## NiSi (nickel monosilicide) in Pmmn, -2.25% [100] uniaxial strain
r2SCAN meta-GGA results
density of electronic states g(E) within roughly 0.2 eV on either side of the Fermi level: 0.250 states/eV per atom
mean Fermi speed: 6.016 10⁵ m/s
energy difference ΔE with respect to the unstrained lattice: 1.705 meV/atom
uniaxial stress (tension positive): -1.856 GPa

## Ti2TaC2Si in P63mc, +1.5% biaxial strain in the (0001) plane
MACE-MPA-0 (machine-learned potential) results
energy difference ΔE with respect to the unstrained lattice: 6.342 meV/atom
average in-plane stress (tensile positive): 5.400 GPa